Relaxed structures from a DFT study of a Ge vacancy near the interface of SiO2 on Si0.5Ge0.5(001) strained to Si

They can include metastable forms and reference structures, such as a clean host or a free molecule. Learned potentials proposed many of the starting structures, and made any amorphous part.

A periodic cell (Ge43H6O69Si89, charge -1, net moment 1 μB), relaxed in HSE06:
207
Lattice="10.8886 0 0 0 10.8886 0 0.5626 0.159 30.5215" pbc="T T T"
O 2.865 8.151 0.155
O 8.369 2.669 0.274
Si 1.703 7.074 0.622
Si 1.325 1.221 0.732
Si 4.412 4.153 0.652
Si 3.936 9.307 0.655
Si 7.286 1.537 0.791
Si 7.51 7.346 0.805
Si 9.15 9.105 0.783
Si 9.442 3.77 0.877
Si 2.824 5.394 1.899
Si 8.315 5.486 2.034
Ge 0.146 8.22 1.995
Ge 5.614 8.218 1.973
Si 2.808 10.86 2.032
Ge 5.716 2.787 2.072
Si 8.282 10.823 2.148
Ge 0.1 2.598 2.204
Ge 4.214 1.378 3.387
Si 1.549 4.058 3.395
Ge 4.207 6.761 3.36
Si 7.017 4.145 3.501
Ge 9.717 6.782 3.459
Si 1.497 9.544 3.465
Si 6.867 9.558 3.496
Ge 9.618 1.248 3.617
Si 2.888 2.754 4.82
Ge 0.204 5.374 4.849
Si 2.86 8.165 4.79
Si 8.295 8.205 4.792
Si 8.319 2.77 4.897
Ge 5.573 5.428 4.875
Ge 5.528 10.894 4.903
Ge 0.146 10.772 4.982
Ge 7.033 6.804 6.248
Ge 1.551 1.37 6.262
Ge 6.959 1.386 6.286
Si 4.185 4.086 6.268
Si 9.656 4.112 6.27
Ge 1.495 6.848 6.257
Si 9.623 9.412 6.308
Si 4.154 9.503 6.253
Si 2.831 5.446 7.645
Ge 5.608 8.189 7.64
Si 8.311 10.827 7.648
Ge 5.628 2.826 7.691
Ge 11.027 2.765 7.667
Si 8.581 5.658 7.69
Si 2.782 10.785 7.67
Ge 10.674 7.804 7.779
Ge 4.169 1.362 8.99
Si 7.121 4.22 8.995
Si 1.364 9.366 8.971
Ge 9.633 1.343 9.066
Si 1.39 4.235 9.055
Ge 4.2 6.806 9.062
Si 7.103 9.391 9.061
Si 2.819 2.809 10.425
Si 8.31 2.791 10.443
Ge 5.646 5.42 10.437
Ge 10.713 5.71 10.385
Si 8.595 7.892 10.369
Si 2.807 8.201 10.422
Ge 5.605 10.839 10.417
Ge 11.025 10.794 10.438
Ge 1.552 1.343 11.805
Ge 6.923 1.406 11.833
Si 4.227 4.082 11.819
Si 9.651 4.122 11.849
Ge 1.492 6.771 11.82
Ge 7.052 6.809 11.844
Si 9.606 9.44 11.797
Si 4.156 9.564 11.804
Ge 5.591 8.252 13.148
Si 8.221 10.793 13.132
Ge 11.073 2.745 13.201
Si 2.905 5.407 13.212
Ge 10.985 8.144 13.229
Ge 5.548 2.789 13.338
Si 8.316 5.392 13.298
Si 2.871 10.892 13.287
Ge 9.613 1.254 14.45
Si 1.596 4.068 14.611
Ge 4.268 6.853 14.579
Si 1.483 9.465 14.56
Si 6.907 9.542 14.635
Si 6.997 4.132 14.735
Ge 9.635 6.782 14.732
Ge 4.165 1.394 14.798
Si 10.932 10.733 15.835
Si 8.371 2.646 15.925
Ge 11.134 5.386 16.043
Si 2.82 8.167 15.952
Ge 5.804 5.713 16.097
Si 8.247 8.229 16.052
Si 3.009 2.994 16.192
Ge 5.618 10.886 16.152
O 1.055 0.875 16.604
Si 10.069 3.619 17.194
Si 4.223 4.598 17.329
Si 9.424 9.747 17.322
Si 7.322 1.165 17.389
Si 1.831 6.57 17.36
Si 3.993 9.595 17.351
Si 0.787 2.025 17.705
O 2.283 2.665 17.684
Ge 6.937 7.179 17.762
O 3.062 5.626 17.893
O 8.412 10.925 17.887
H 3.074 10.545 18.036
H 9.626 4.028 18.538
O 5.019 3.966 18.606
O 9.996 8.949 18.642
O 6.821 2.017 18.693
O 1.103 7.194 18.678
Si 5.347 8.555 18.891
O 11.206 1.274 19.059
Si 6.324 3.403 19.357
O 7.543 4.479 19.418
Si 10.638 7.67 19.403
O 9.596 6.419 19.465
Si 8.015 6.029 19.644
O 5.946 9.845 19.739
O 4.774 7.536 20.056
Si 10.925 1.267 20.638
O 5.847 3.102 20.857
O 11.058 8.159 20.888
O 9.339 1.205 21.017
O 0.672 2.62 21.214
O 7.76 6.318 21.239
Si 5.65 10.413 21.227
O 0.702 10.796 21.232
O 4.654 0.79 21.285
O 3.265 2.972 21.521
Si 4.725 2.345 21.724
Si 4.591 7.68 21.659
Si 10.937 9.448 21.849
O 7.046 10.908 21.846
O 1.612 4.976 21.928
O 3.071 7.272 22.019
Si 8.603 0.256 22.113
Si 1.799 3.357 22.088
O 4.948 9.211 22.066
O 9.356 9.715 22.098
O 5.56 6.702 22.495
Si 7.05 6.116 22.683
Si 2.35 6.086 22.843
O 6.997 4.56 23.146
O 5.23 2.529 23.253
O 0.779 9.166 23.251
O 8.755 0.927 23.566
O 1.555 2.836 23.592
O 3.485 5.26 23.643
O 1.349 6.713 23.935
O 7.77 6.951 23.872
Si 6.217 3.496 24.096
H 1.993 3.255 24.337
Si 0.684 8.091 24.446
O 10.049 7.783 24.798
O 7.225 2.555 24.93
Si 8.109 1.203 25.01
O 5.345 4.337 25.168
Si 3.937 5.112 25.174
Si 8.616 7.228 25.223
O 7.203 10.81 25.454
O 1.418 8.672 25.74
O 2.757 4.213 25.836
O 4.079 6.563 25.848
O 9.341 1.456 26.021
O 8.776 5.832 26.04
O 7.958 8.369 26.173
O 5.448 8.832 26.234
Si 6.891 9.559 26.445
H 2.859 10.627 26.426
O 0.792 2.672 26.684
Si 4.561 7.66 26.937
Si 2.161 9.447 26.946
Si 2.062 3.558 27.142
Si 10.181 2.232 27.155
O 9.394 3.616 27.491
Si 9.011 5.196 27.512
O 3.254 8.391 27.553
O 3.168 2.626 27.849
O 5.337 4.16 27.934
O 6.922 10.175 27.946
O 5.428 6.839 28.038
O 1.071 9.925 28.041
O 1.643 4.756 28.122
O 10.225 6.027 28.217
O 5.413 1.462 28.288
O 7.636 5.373 28.331
O 10.36 1.169 28.367
Si 4.61 2.838 28.545
Si 6.055 5.457 28.615
Si 6.177 0.233 29.033
Si 0.608 5.52 29.097
Si 11.033 10.753 29.081
O 9.928 9.755 29.723
O 1.437 6.703 29.814
O 5.112 10.216 29.847
H 7.78 7.274 29.894
O 7.267 0.908 30.001
O 4.442 3.162 30.117
O 10.916 4.466 30.155
O 5.792 5.385 30.213
O 1.01 0.334 30.348
H 2.492 2.3 30.293

A periodic cell (Ge43H6O69Si89, charge -2), relaxed in HSE06:
207
Lattice="10.8886 0 0 0 10.8886 0 0.5626 0.159 30.5215" pbc="T T T"
O 2.831 8.188 0.172
O 8.337 2.704 0.293
Si 1.665 7.113 0.645
Si 4.38 4.19 0.69
Si 3.904 9.343 0.681
Si 1.292 1.275 0.768
Si 7.254 1.573 0.82
Si 7.471 7.401 0.84
Si 9.121 9.159 0.823
Si 9.401 3.817 0.896
Si 2.771 5.435 1.931
Ge 0.111 8.258 2.026
Ge 5.571 8.261 2.021
Si 2.775 0.01 2.052
Ge 5.691 2.827 2.104
Si 8.279 5.536 2.057
Ge 0.058 2.663 2.234
Si 8.255 10.88 2.196
Ge 4.175 1.421 3.407
Ge 4.132 6.81 3.405
Si 1.486 4.126 3.456
Si 6.981 4.203 3.531
Ge 9.677 6.827 3.497
Si 1.455 9.592 3.489
Si 6.852 9.589 3.536
Ge 9.57 1.35 3.669
Si 2.846 2.804 4.837
Ge 5.5 0.048 4.91
Ge 0.127 5.438 4.942
Ge 5.513 5.468 4.888
Si 2.771 8.206 4.856
Si 8.268 8.23 4.856
Si 8.289 2.887 4.98
Ge 0.114 10.853 4.982
Ge 1.503 1.442 6.283
Ge 6.92 1.446 6.284
Si 4.132 4.13 6.289
Ge 6.951 6.829 6.278
Si 9.605 9.512 6.321
Si 4.11 9.555 6.25
Si 9.584 4.243 6.439
Ge 1.41 6.893 6.389
Ge 5.553 8.251 7.634
Si 8.254 10.883 7.639
Ge 5.556 2.822 7.691
Ge 10.991 2.813 7.717
Si 2.801 5.468 7.699
Si 2.804 10.882 7.658
Si 8.328 5.709 7.903
Ge 10.74 8.132 7.919
Ge 4.204 1.341 9.03
Si 7.169 9.325 9.008
Si 1.475 9.52 9.029
Ge 9.623 1.335 9.08
Si 6.994 4.138 9.058
Si 1.421 4.203 9.12
Ge 4.213 6.816 9.078
Si 8.942 7.525 9.734
Si 2.853 2.769 10.438
Ge 10.776 5.647 10.43
Si 2.833 8.202 10.444
Ge 5.671 10.768 10.376
Si 8.309 2.767 10.466
Ge 5.624 5.42 10.495
Ge 11.019 10.808 10.489
Ge 7.265 6.824 11.626
Si 9.592 9.205 11.555
Ge 1.591 1.32 11.831
Ge 6.965 1.324 11.829
Si 4.242 4.035 11.843
Ge 1.55 6.721 11.836
Si 4.229 9.524 11.803
Si 9.706 4.061 11.865
Ge 5.721 8.161 13.038
Si 8.302 10.632 13
Ge 11.105 2.689 13.228
Si 2.946 5.362 13.232
Si 8.339 5.374 13.232
Ge 10.988 8.113 13.162
Ge 5.591 2.728 13.318
Si 2.922 10.843 13.276
Ge 9.647 1.125 14.377
Ge 4.362 6.811 14.522
Si 1.509 9.408 14.515
Si 1.618 4.037 14.627
Si 6.962 9.481 14.569
Si 7.047 4.09 14.683
Ge 9.661 6.744 14.689
Ge 4.198 1.357 14.788
Si 8.412 2.563 15.835
Si 10.971 10.664 15.815
Si 2.871 8.107 15.888
Ge 11.144 5.363 16.035
Si 8.277 8.185 16.021
Ge 5.851 5.656 16.073
Ge 5.673 10.831 16.094
Si 3.038 2.952 16.19
O 1.068 0.82 16.601
Si 10.079 3.561 17.133
Si 7.363 1.126 17.341
Si 4.255 4.566 17.312
Si 1.863 6.539 17.332
Si 4.032 9.55 17.285
Si 9.449 9.7 17.294
Si 0.804 1.988 17.681
O 2.304 2.615 17.679
Ge 6.966 7.141 17.743
O 3.091 5.594 17.877
O 8.452 10.893 17.865
H 3.121 10.511 17.966
H 9.575 3.936 18.468
O 6.861 2.001 18.639
O 5.05 3.953 18.605
O 10.009 8.91 18.633
O 1.142 7.179 18.657
Si 5.361 8.523 18.855
O 11.222 1.265 19.057
Si 6.362 3.372 19.329
O 7.576 4.451 19.436
Si 10.67 7.637 19.382
O 9.637 6.377 19.466
Si 8.047 6.007 19.631
O 5.943 9.819 19.719
O 4.761 7.522 20.031
Si 10.939 1.25 20.63
O 5.886 3.043 20.83
O 11.082 8.135 20.874
O 9.354 1.194 21.018
O 0.692 2.593 21.229
O 7.789 6.312 21.234
Si 5.653 10.388 21.203
O 0.71 10.775 21.224
O 4.653 0.764 21.287
O 3.291 2.972 21.492
Si 4.589 7.662 21.631
Si 4.745 2.326 21.699
Si 10.941 9.424 21.828
O 7.051 10.888 21.822
O 1.619 4.954 21.95
O 3.071 7.257 22.015
Si 8.607 0.234 22.097
Si 1.829 3.336 22.085
O 4.955 9.188 22.051
O 9.359 9.692 22.074
O 5.56 6.678 22.46
Si 7.056 6.115 22.663
Si 2.352 6.078 22.85
O 7.001 4.561 23.139
O 5.234 2.531 23.233
O 0.764 9.151 23.246
O 8.75 0.892 23.559
O 1.62 2.8 23.592
O 3.489 5.263 23.659
O 1.351 6.711 23.942
O 7.744 6.959 23.87
Si 6.217 3.497 24.081
H 2.038 3.243 24.334
Si 0.668 8.084 24.446
O 10.033 7.762 24.795
O 7.231 2.556 24.907
Si 8.112 1.206 24.999
O 5.346 4.326 25.167
Si 3.946 5.118 25.188
Si 8.589 7.235 25.222
O 7.198 10.828 25.47
O 1.38 8.678 25.748
O 2.761 4.237 25.863
O 4.102 6.572 25.852
O 9.349 1.48 26.001
O 8.726 5.844 26.051
O 7.944 8.389 26.171
O 5.435 8.857 26.255
H 2.823 10.632 26.431
Si 6.88 9.581 26.463
O 0.778 2.711 26.697
Si 4.551 7.676 26.949
Si 2.127 9.451 26.955
Si 10.167 2.256 27.153
Si 2.05 3.591 27.166
O 9.365 3.632 27.489
Si 8.982 5.213 27.524
O 3.228 8.394 27.547
O 3.146 2.653 27.881
O 5.315 4.187 27.957
O 6.906 10.203 27.961
O 1.626 4.79 28.143
O 5.416 6.865 28.056
O 1.047 9.936 28.058
O 10.205 6.049 28.204
O 5.393 1.488 28.314
O 10.339 1.185 28.356
O 7.616 5.39 28.36
Si 4.591 2.865 28.577
Si 6.034 5.482 28.646
Si 6.159 0.256 29.057
Si 0.579 5.555 29.11
Si 11.017 10.785 29.097
O 1.398 6.742 29.828
O 9.913 9.801 29.756
H 7.747 7.331 29.925
O 5.092 10.235 29.861
O 7.247 0.934 30.025
O 4.426 3.193 30.146
O 10.866 4.505 30.158
O 5.756 5.42 30.239
O 1.004 0.4 30.34
H 2.467 2.371 30.351

A periodic cell (Ge43H6O69Si89, charge -3, net moment 1 μB), relaxed in HSE06:
207
Lattice="10.8886 0 0 0 10.8886 0 0.5626 0.159 30.5215" pbc="T T T"
O 2.866 8.13 0.156
O 8.375 2.64 0.284
Si 4.414 4.135 0.678
Si 1.705 7.055 0.652
Si 3.935 9.288 0.677
Si 1.339 1.226 0.778
Si 7.288 1.517 0.822
Si 7.537 7.335 0.808
Si 9.173 9.093 0.808
Si 9.448 3.736 0.91
Si 2.812 5.363 1.917
Si 8.335 5.474 2.043
Ge 0.154 8.203 2.03
Ge 5.634 8.199 1.973
Ge 5.72 2.772 2.099
Si 2.801 10.834 2.064
Si 8.285 10.798 2.178
Ge 0.093 2.569 2.265
Ge 4.214 6.744 3.342
Ge 4.21 1.362 3.409
Si 1.524 4.068 3.453
Si 7.039 4.132 3.514
Ge 9.72 6.76 3.498
Si 1.508 9.509 3.513
Si 6.877 9.526 3.528
Ge 9.631 1.181 3.68
Si 2.865 2.728 4.838
Si 2.855 8.089 4.807
Si 8.32 8.192 4.849
Si 8.349 2.759 4.914
Ge 5.561 5.412 4.862
Ge 0.264 5.464 4.95
Ge 5.529 10.873 4.922
Ge 0.112 10.65 5.081
Ge 6.989 6.796 6.249
Si 4.115 9.489 6.242
Ge 1.539 1.312 6.274
Ge 6.979 1.378 6.282
Si 4.155 4.098 6.256
Si 9.676 4.122 6.284
Ge 1.355 7.115 6.428
Si 9.69 9.192 6.495
Si 2.792 5.511 7.596
Ge 5.578 8.212 7.633
Si 8.331 10.791 7.644
Ge 0.158 2.748 7.663
Ge 5.585 2.796 7.677
Si 8.428 5.544 7.692
Si 2.745 10.729 7.709
Ge 9.974 7.283 8.64
Si 1.268 9.232 8.854
Ge 4.127 1.348 8.968
Si 1.528 4.139 9.031
Si 7.043 4.154 9.008
Ge 9.648 1.324 9.059
Ge 4.176 6.82 9.051
Si 6.938 9.559 9.067
Ge 10.965 5.559 10.277
Si 8.369 8.161 10.282
Si 2.868 2.773 10.404
Si 8.322 2.782 10.43
Ge 5.619 5.433 10.428
Si 2.801 8.273 10.376
Ge 0.194 10.767 10.386
Ge 5.526 10.928 10.42
Ge 1.541 1.354 11.785
Ge 6.921 1.426 11.833
Si 4.222 4.09 11.815
Si 9.693 4.156 11.771
Ge 1.542 6.789 11.771
Ge 7.043 6.854 11.783
Si 9.579 9.508 11.752
Si 4.143 9.588 11.804
Ge 10.961 8.145 13.137
Ge 5.598 8.272 13.121
Si 8.23 10.824 13.135
Ge 11.069 2.779 13.165
Si 2.91 5.435 13.197
Si 8.346 5.438 13.213
Ge 5.556 2.813 13.327
Si 2.855 10.912 13.275
Ge 9.622 1.292 14.438
Si 1.449 9.469 14.509
Si 1.593 4.092 14.588
Ge 4.271 6.885 14.557
Si 6.907 9.557 14.62
Si 7.025 4.172 14.675
Ge 9.642 6.806 14.691
Ge 4.162 1.412 14.781
Si 10.924 10.743 15.809
Si 8.368 2.679 15.902
Si 2.8 8.191 15.918
Ge 11.131 5.409 16.019
Si 8.251 8.242 16.029
Ge 5.813 5.729 16.056
Ge 5.614 10.901 16.137
Si 3.007 3.015 16.167
O 1.058 0.851 16.619
Si 10.071 3.636 17.172
Si 4.228 4.621 17.293
Si 1.832 6.59 17.329
Si 3.983 9.606 17.328
Si 9.42 9.763 17.296
Si 7.321 1.185 17.361
Si 0.788 2.036 17.678
O 2.28 2.679 17.666
Ge 6.938 7.186 17.736
O 3.072 5.655 17.87
O 8.415 10.948 17.874
H 3.085 10.544 18.059
H 9.649 4.032 18.531
O 5.021 3.995 18.586
O 9.994 8.972 18.634
O 6.823 2.032 18.682
O 1.108 7.206 18.665
Si 5.342 8.552 18.859
O 11.213 1.315 19.061
Si 6.323 3.421 19.329
O 7.545 4.491 19.426
Si 10.64 7.686 19.375
O 9.597 6.436 19.463
Si 8.012 6.049 19.625
O 5.939 9.842 19.726
O 4.777 7.54 20.048
Si 10.919 1.283 20.628
O 5.833 3.115 20.834
O 11.065 8.169 20.869
O 9.333 1.215 21.013
O 0.656 2.626 21.244
O 7.77 6.329 21.237
Si 5.646 10.413 21.205
O 0.694 10.809 21.224
O 4.651 0.792 21.273
O 3.257 2.967 21.522
Si 4.6 7.684 21.645
Si 4.725 2.35 21.703
Si 10.933 9.454 21.827
O 7.04 10.911 21.832
O 1.616 4.979 21.933
O 3.081 7.273 22.02
Si 8.596 0.256 22.098
Si 1.797 3.361 22.097
O 4.947 9.217 22.059
O 9.35 9.715 22.078
O 5.568 6.71 22.493
Si 7.059 6.123 22.674
Si 2.355 6.091 22.843
O 7 4.564 23.139
O 5.234 2.533 23.233
O 0.769 9.174 23.235
O 8.746 0.912 23.559
O 1.565 2.85 23.608
O 3.481 5.261 23.651
O 1.347 6.724 23.925
O 7.777 6.945 23.877
Si 6.219 3.496 24.082
H 2.003 3.274 24.35
Si 0.685 8.105 24.436
O 10.051 7.794 24.797
O 7.225 2.549 24.913
Si 8.109 1.197 25.006
O 5.346 4.329 25.157
Si 3.939 5.107 25.182
Si 8.622 7.228 25.229
O 7.203 10.809 25.462
O 1.431 8.69 25.719
O 2.762 4.208 25.846
O 4.088 6.56 25.846
O 9.35 1.459 26.001
O 8.794 5.838 26.048
O 7.96 8.371 26.173
O 5.45 8.826 26.241
H 2.877 10.622 26.436
Si 6.891 9.559 26.461
O 0.796 2.667 26.683
Si 4.563 7.652 26.947
Si 2.163 9.447 26.948
Si 10.184 2.225 27.153
Si 2.066 3.549 27.157
O 9.39 3.607 27.474
Si 9.014 5.189 27.524
O 3.248 8.379 27.546
O 3.173 2.613 27.853
O 5.329 4.151 27.927
O 5.428 6.827 28.039
O 1.062 9.925 28.023
O 6.921 10.169 27.956
O 1.639 4.746 28.128
O 10.227 6.003 28.238
O 10.352 1.154 28.349
O 5.42 1.448 28.281
O 7.626 5.357 28.317
Si 4.618 2.823 28.554
Si 6.049 5.441 28.628
Si 6.172 0.222 29.057
Si 0.609 5.495 29.132
Si 11.047 10.759 29.091
O 9.955 9.764 29.742
O 1.435 6.682 29.829
O 5.095 10.205 29.847
H 7.815 7.266 29.891
O 7.263 0.899 30.015
O 4.469 3.142 30.12
O 10.921 4.418 30.163
O 5.786 5.368 30.217
O 1.062 0.377 30.303
H 2.521 2.339 30.381

A periodic cell (Ge43H6O69Si89, charge -4), relaxed in HSE06:
207
Lattice="10.8886 0 0 0 10.8886 0 0.5626 0.159 30.5215" pbc="T T T"
O 2.852 8.143 0.147
O 8.364 2.661 0.28
Si 4.409 4.144 0.69
Si 1.696 7.067 0.657
Si 3.924 9.293 0.686
Si 1.334 1.225 0.787
Si 7.282 1.533 0.826
Si 7.53 7.347 0.816
Si 9.164 9.103 0.816
Si 9.44 3.751 0.916
Si 2.803 5.375 1.918
Ge 0.145 8.209 2.039
Ge 5.619 8.202 1.978
Ge 5.714 2.782 2.11
Si 8.332 5.491 2.056
Si 2.787 10.829 2.082
Si 8.276 10.813 2.177
Ge 0.082 2.573 2.263
Ge 4.201 1.364 3.416
Si 1.519 4.07 3.449
Ge 4.194 6.756 3.36
Si 7.031 4.152 3.523
Ge 9.713 6.778 3.523
Si 1.489 9.508 3.537
Si 6.864 9.537 3.522
Ge 9.617 1.197 3.685
Si 2.865 2.739 4.841
Si 2.825 8.084 4.838
Si 8.341 2.779 4.92
Ge 5.558 5.43 4.88
Si 8.292 8.214 4.857
Ge 5.52 10.881 4.929
Ge 0.246 5.438 4.951
Ge 0.093 10.674 5.088
Ge 1.53 1.331 6.273
Ge 6.948 1.424 6.279
Si 4.164 4.091 6.27
Si 9.654 4.132 6.311
Ge 7.009 6.79 6.275
Si 4.114 9.483 6.251
Ge 1.382 7.008 6.455
Si 9.602 9.291 6.497
Si 2.811 5.46 7.617
Ge 5.588 8.216 7.642
Si 8.271 10.859 7.631
Ge 0.163 2.764 7.676
Ge 5.596 2.826 7.694
Si 8.513 5.626 7.745
Si 2.757 10.756 7.696
Ge 10.251 7.559 8.327
Si 1.301 9.316 8.907
Ge 4.142 1.352 8.974
Si 7.085 4.193 8.992
Ge 4.184 6.81 9.049
Ge 9.636 1.342 9.056
Si 1.513 4.141 9.082
Si 6.958 9.561 9.074
Si 8.487 8.142 10.145
Ge 10.864 5.585 10.22
Si 2.881 2.771 10.405
Si 8.332 2.803 10.437
Ge 5.648 5.441 10.425
Si 2.79 8.233 10.388
Ge 11.065 10.805 10.416
Ge 5.528 10.91 10.421
Ge 1.508 6.726 11.745
Ge 7.126 6.878 11.71
Si 9.57 9.483 11.726
Ge 1.563 1.361 11.802
Ge 6.933 1.42 11.82
Si 4.244 4.091 11.81
Si 9.744 4.135 11.783
Si 4.147 9.564 11.798
Ge 10.972 8.133 13.113
Ge 5.637 8.248 13.084
Si 8.239 10.808 13.122
Ge 11.076 2.753 13.196
Si 2.918 5.429 13.187
Si 8.37 5.431 13.184
Ge 5.572 2.806 13.319
Si 2.865 10.892 13.275
Ge 9.636 1.252 14.448
Ge 4.299 6.87 14.533
Si 1.456 9.448 14.503
Si 1.61 4.085 14.59
Si 6.911 9.547 14.604
Si 7.047 4.17 14.656
Ge 9.65 6.802 14.676
Ge 4.175 1.407 14.774
Si 10.937 10.71 15.821
Si 8.381 2.667 15.887
Si 2.822 8.173 15.899
Ge 11.141 5.41 16.013
Ge 5.832 5.72 16.046
Si 8.261 8.238 16.017
Ge 5.628 10.894 16.128
Si 3.023 3.01 16.166
O 1.067 0.826 16.631
Si 10.083 3.628 17.157
Si 4.243 4.62 17.287
Si 1.846 6.585 17.32
Si 3.997 9.592 17.314
Si 9.425 9.749 17.3
Si 7.335 1.178 17.354
Si 0.798 2.028 17.667
O 2.293 2.664 17.666
Ge 6.956 7.176 17.732
O 3.083 5.648 17.872
O 8.428 10.944 17.881
H 3.1 10.519 18.063
H 9.659 4.013 18.521
O 5.033 3.998 18.591
O 6.835 2.027 18.68
O 1.121 7.208 18.66
O 9.981 8.956 18.653
Si 5.356 8.54 18.845
O 11.224 1.324 19.065
Si 6.336 3.417 19.323
O 7.559 4.484 19.441
Si 10.65 7.673 19.372
O 9.618 6.415 19.478
Si 8.025 6.045 19.623
O 5.943 9.832 19.725
O 4.781 7.536 20.045
Si 10.924 1.279 20.625
O 5.844 3.105 20.831
O 11.077 8.157 20.872
O 9.337 1.21 21.014
O 7.781 6.328 21.242
Si 5.649 10.405 21.198
O 0.696 10.802 21.221
O 4.654 0.786 21.275
O 0.658 2.614 21.264
O 3.264 2.964 21.519
Si 4.603 7.68 21.637
Si 4.733 2.345 21.696
Si 10.935 9.445 21.819
O 7.041 10.905 21.832
O 1.619 4.971 21.942
O 3.085 7.268 22.019
Si 8.599 0.248 22.093
Si 1.806 3.353 22.102
O 4.949 9.212 22.059
O 9.352 9.707 22.073
O 5.569 6.707 22.49
Si 7.062 6.124 22.671
Si 2.358 6.089 22.843
O 7.003 4.566 23.142
O 5.237 2.532 23.229
O 0.766 9.173 23.234
O 8.748 0.9 23.557
O 1.588 2.842 23.616
O 3.485 5.262 23.655
O 1.348 6.724 23.924
O 7.773 6.95 23.878
Si 6.22 3.495 24.078
H 2.019 3.277 24.357
Si 0.684 8.104 24.433
O 10.051 7.79 24.798
O 7.229 2.548 24.906
Si 8.114 1.197 25.003
O 5.345 4.323 25.157
Si 3.942 5.109 25.186
Si 8.618 7.231 25.23
O 7.206 10.812 25.468
O 1.431 8.69 25.714
O 4.097 6.563 25.845
O 2.761 4.218 25.851
O 9.357 1.467 25.991
O 8.786 5.839 26.046
O 7.961 8.377 26.175
O 5.452 8.83 26.243
H 2.872 10.623 26.434
Si 6.891 9.564 26.469
O 0.795 2.677 26.687
Si 4.565 7.656 26.949
Si 2.158 9.448 26.948
Si 10.183 2.229 27.153
Si 2.064 3.56 27.164
O 9.384 3.61 27.468
Si 9.011 5.192 27.524
O 3.245 8.38 27.54
O 3.171 2.622 27.854
O 5.327 4.159 27.926
O 5.429 6.832 28.04
O 1.052 9.924 28.015
O 6.915 10.175 27.962
O 1.637 4.758 28.132
O 10.226 6.009 28.225
O 10.346 1.153 28.342
O 5.414 1.454 28.277
O 7.624 5.362 28.315
Si 4.617 2.83 28.56
Si 6.047 5.446 28.635
Si 6.164 0.232 29.066
Si 0.602 5.507 29.135
Si 11.043 10.76 29.092
O 9.952 9.768 29.741
O 1.423 6.7 29.825
H 7.816 7.276 29.895
O 5.085 10.218 29.852
O 7.258 0.917 30.011
O 4.47 3.151 30.121
O 10.907 4.431 30.158
O 5.785 5.373 30.219
O 1.07 0.384 30.287
H 2.53 2.333 30.394
